clean Ir(111), surface Ir atom (bonded to 9 Ir, and to C and Si of the adsorbate; 0.4 Å above the adsorbate-free surface's top heavy atom; one of 2 alike) beside reacted SiMe3(NHSiMe3) (split into C4H13NSi2 (on Ir) and 2 × CH3 (on Ir)), surface concentration Γ = 0.98 nm⁻² / r2SCAN ΔSCF on r2SCAN+rVV10 geometries (remark: its lab check passed, but had no case like this; other products may be lower) / Ir 4f7/2 core-electron binding energy (CEBE) from EF on a scale anchored to one measured line: 60.69 eV / Ir 4f7/2 chemical shift referenced to the substrate's own Ir 4f7/2 line: -0.12 eV / initial-state contribution to the Ir 4f7/2 core-level shift relative to the substrate peak: -0.36 eV / core-hole screening contribution to the Ir 4f7/2 BE shift relative to the substrate signal: 0.24 eV